AgZn3InS5 [P1, #1], indium on the zinc site, Wyck. 1a, frac. coords. 0.0 0.19 0.59, most defect-favoring growth limit by r²SCAN with HSE06 band edges -> ΔE_f(q = +1) with the Fermi energy at the VBM -1.21 eV, ΔE_f(q = 0) with the Fermi energy at the VBM 1.16 eV, ΔE_f(q = -1) with the Fermi energy at the VBM 3.85 eV